First-principles data

Within PBEsol, Ru2Ni3Ag3 (space group Pmm2) is found to have a formation energy of 0.5 eV per atom.